Calculated properties

Q: What does r2SCAN give for antipolar orthorhombic (Pbca) HfO2 with Ta on 6.25% of the cation sites and N on 3.12% of the anion sites (stress-free, one quasi-random Hf30Ta2O62N2 cell) (remark: not checked against measurements)?
A: The relative energy with respect to the ferroelectric Pca2_1 phase is -14.4 meV per formula unit.

Task: estimate the r2SCAN result for monoclinic (P21/c) Hf0.5Zr0.5O2 with Sc on 6.25% of the cation sites and F on 3.12% of the anion sites (stress-free, one quasi-random Hf15Zr15Sc2O62F2 cell) (remark: not checked against measurements).
Answer: relative energy with respect to the ferroelectric Pca2_1 phase -53.6 meV per formula unit

Q: What does HSE06 on r2SCAN+rVV10 geometries give for tetragonal (P42/nmc) HfO2 with Ti on 18.8% of the cation sites (stress-free, one quasi-random Hf26Ti6O64 cell) (remark: the same calculation in r2SCAN+rVV10 missed its lab check; the tetragonal cell is distorted, and is tetragonal only on average)?
A: The relative energy with respect to the ferroelectric Pca2_1 phase is 9.9 meV per formula unit.

Task: estimate the r2SCAN result for tetragonal ZrO₂ (P42/nmc) whose cation sites are 3.12% Gd and 3.12% Sc and whose O sites are 1.56% vacant for charge compensation (0 GPa, Zr₃₀GdScO₆₃ quasirandom supercell, single configuration) (remark: the same calculation in r2SCAN+rVV10 missed its lab check).
Answer: relative energy with respect to the ferroelectric Pca2_1 phase 5.1 meV per formula unit

Q: What does HSE06 on r2SCAN+rVV10 geometries give for antipolar Pbca Hf₀.₅Zr₀.₅O₂ co-doped with 12.5% V on the cation sublattice and 6.25% N on the anion sublattice (0 GPa, Hf₁₄Zr₁₄V₄O₆₀N₄ quasirandom supercell, single configuration) (remark: not checked against measurements)?
A: The relative energy with respect to the ferroelectric Pca2_1 phase is 44.4 meV per formula unit.

Q: What does LDA give for non-polar orthorhombic (Pbcn) HfO2 with Al on 3.12% of the cation sites and Nb on 3.12% of the cation sites (stress-free, one quasi-random Hf30AlNbO64 cell) (remark: not checked against measurements)?
A: The relative energy with respect to the ferroelectric Pca2_1 phase is 97.7 meV per formula unit.

Q: What does PBEsol give for tetragonal (P42/nmc) HfO₂:Al with Al at a cation-site fraction of 6.25% and compensating V_O at an O-site fraction of 1.56% (0 GPa, Hf₃₀Al₂O₆₃ quasirandom supercell, single configuration) (remark: the same calculation in r2SCAN+rVV10 missed its lab check; the tetragonal cell is distorted, and is tetragonal only on average)?
A: The relative energy with respect to the ferroelectric Pca2_1 phase is 20.1 meV per formula unit.

Q: What does PBEsol give for tetragonal P42/nmc ZrO₂ with Ga substituting 12.5% of the cation sites and F substituting 6.25% of the anion sites (0 GPa, Zr₂₈Ga₄O₆₀F₄ quasirandom supercell, single configuration) (remark: the same calculation in r2SCAN+rVV10 missed its lab check)?
A: The relative energy with respect to the ferroelectric Pca2_1 phase is -9.6 meV per formula unit.

Task: estimate the r2SCAN+rVV10 result for the P21/c monoclinic phase of HfO₂ with Dy dopants at 6.25% of cation sites and charge-neutralizing O vacancies at 1.56% of sites (0 GPa, Hf₃₀Dy₂O₆₃ quasirandom supercell, single configuration) (remark: not checked against measurements).
Answer: relative energy with respect to the ferroelectric Pca2_1 phase -32.8 meV per formula unit

Task: estimate the HSE06 on r2SCAN+rVV10 geometries result for tetragonal (P42/nmc) ZrO2 with Ge on 3.12% of the cation sites and uncompensated vacancies on 3.12% of the O sites (stress-free, one quasi-random Zr31GeO62 cell) (remark: the same calculation in r2SCAN+rVV10 missed its lab check).
Answer: relative energy with respect to the ferroelectric Pca2_1 phase 12.1 meV per formula unit

Task: estimate the PBEsol result for antipolar orthorhombic (Pbca) Hf0.5Zr0.5O2 with Nd on 12.5% of the cation sites and compensating vacancies on 3.12% of the O sites (stress-free, one quasi-random Hf14Zr14Nd4O62 cell) (remark: not checked against measurements).
Answer: relative energy with respect to the ferroelectric Pca2_1 phase 0.2 meV per formula unit

Q: What does LDA give for Mg-doped antipolar orthorhombic Pbca HfO₂ with 6.25% Mg on the cation sites and 3.12% charge-compensating O vacancies on the O sites (0 GPa, Hf₃₀Mg₂O₆₂ quasirandom supercell, single configuration) (remark: not checked against measurements)?
A: The relative energy with respect to the ferroelectric Pca2_1 phase is -10.9 meV per formula unit.

Q: What does r2SCAN+rVV10 give for antipolar orthorhombic (Pbca) Hf0.75Zr0.25O2 with uncompensated vacancies on 3.12% of the O sites (stress-free, one quasi-random Hf24Zr8O62 cell) (remark: not checked against measurements)?
A: The relative energy with respect to the ferroelectric Pca2_1 phase is -19.5 meV per formula unit.

Task: estimate the PBEsol result for 12.5 cat.% Al-doped tetragonal (P42/nmc) HfO₂ with charge-compensating vacancies on 3.12% of the oxygen sites and the dopants filling consecutive cation planes perpendicular to the c axis of the polar phase (unstrained Hf₂₈Al₄O₆₂ supercell) (remark: the same calculation in r2SCAN+rVV10 missed its lab check; the tetragonal cell is distorted, and is tetragonal only on average).
Answer: relative energy with respect to the ferroelectric Pca2_1 phase 4.5 meV per formula unit

Task: estimate the r2SCAN result for tetragonal Hf₀.₅Zr₀.₅O₂ (P42/nmc) whose cation sites are 12.5% Gd and 6.25% Ce and whose O sites are 3.12% vacant for charge compensation (0 GPa, Hf₁₃Zr₁₃Gd₄Ce₂O₆₂ quasirandom supercell, single configuration) (remark: the same calculation in r2SCAN+rVV10 missed its lab check; the polar phase is strongly distorted; a more distorted form of the stress-free polar phase is lower; the tetragonal cell is distorted, and is tetragonal only on average; nearer to cubic than to tetragonal).
Answer: relative energy with respect to the ferroelectric Pca2_1 phase -34.7 meV per formula unit

Task: estimate the LDA result for monoclinic (P21/c) Hf0.5Zr0.5O2 with Ge on 6.25% of the cation sites and uncompensated vacancies on 3.12% of the O sites (stress-free, one quasi-random Hf15Zr15Ge2O62 cell) (remark: not checked against measurements).
Answer: relative energy with respect to the ferroelectric Pca2_1 phase -24.8 meV per formula unit

Q: What does HSE06 on r2SCAN+rVV10 geometries give for tetragonal (P42/nmc) Hf₀.₅Zr₀.₅O₂:La with La at a cation-site fraction of 18.8% and compensating V_O at an O-site fraction of 4.69% (0 GPa, Hf₁₃Zr₁₃La₆O₆₁ quasirandom supercell, single configuration) (remark: the same calculation in r2SCAN+rVV10 missed its lab check; the polar phase is strongly distorted; the tetragonal cell is distorted, and is tetragonal only on average; nearer to cubic than to tetragonal)?
A: The relative energy with respect to the ferroelectric Pca2_1 phase is -70.3 meV per formula unit.

Q: What does LDA give for antipolar o-ZrO₂ (Pbca) containing 12.5 cation% Ce in successively filled adjacent cation layers perpendicular to [010] of the polar phase (unstrained Zr₂₈Ce₄O₆₄ supercell) (remark: not checked against measurements)?
A: The relative energy with respect to the ferroelectric Pca2_1 phase is -4.8 meV per formula unit.

Q: What does LDA give for P21/c ZrO₂ with 6.25% of the cations replaced by Sc and 6.25% by Nb (0 GPa, Zr₂₈Sc₂Nb₂O₆₄ quasirandom supercell, single configuration) (remark: not checked against measurements)?
A: The relative energy with respect to the ferroelectric Pca2_1 phase is -40.4 meV per formula unit.

Task: estimate the HSE06 on r2SCAN+rVV10 geometries result for tetragonal HfO₂ (P42/nmc) whose cation sites are 3.12% Al and 3.12% Gd and whose O sites are 1.56% vacant for charge compensation (0 GPa, Hf₃₀AlGdO₆₃ quasirandom supercell, single configuration) (remark: the same calculation in r2SCAN+rVV10 missed its lab check; the tetragonal cell is distorted, and is tetragonal only on average).
Answer: relative energy with respect to the ferroelectric Pca2_1 phase 16.2 meV per formula unit

Q: What does HSE06 on r2SCAN+rVV10 geometries give for the antipolar Pbca polymorph of Hf₀.₅Zr₀.₅O₂ co-substituted with yttrium (3.12% of metal sites) and scandium (3.12% of metal sites) and compensated by oxygen vacancies (1.56% of oxygen sites) (0 GPa, Hf₁₅Zr₁₅YScO₆₃ quasirandom supercell, single configuration) (remark: not checked against measurements)?
A: The relative energy with respect to the ferroelectric Pca2_1 phase is -7.0 meV per formula unit.

Q: What does r2SCAN+rVV10 give for the P21/c monoclinic phase of HfO₂ with Be dopants at 6.25% of cation sites and charge-neutralizing O vacancies at 3.12% of sites (0 GPa, Hf₃₀Be₂O₆₂ quasirandom supercell, single configuration) (remark: not checked against measurements)?
A: The relative energy with respect to the ferroelectric Pca2_1 phase is -50.2 meV per formula unit.

Task: estimate the LDA result for the P21/c monoclinic phase of HfO₂ with Ba dopants at 6.25% of cation sites and charge-neutralizing O vacancies at 3.12% of sites (0 GPa, Hf₃₀Ba₂O₆₂ quasirandom supercell, single configuration) (remark: not checked against measurements).
Answer: relative energy with respect to the ferroelectric Pca2_1 phase 2.9 meV per formula unit

Q: What does r2SCAN give for 3.12 cat.% Ca-doped tetragonal HfO₂ (P42/nmc) with 1.56% compensating plus 1.56% uncompensated vacancies on the O sites (0 GPa, Hf₃₁CaO₆₂ quasirandom supercell, single configuration) (remark: the same calculation in r2SCAN+rVV10 missed its lab check; the tetragonal cell is distorted, and is tetragonal only on average)?
A: The relative energy with respect to the ferroelectric Pca2_1 phase is 50.6 meV per formula unit.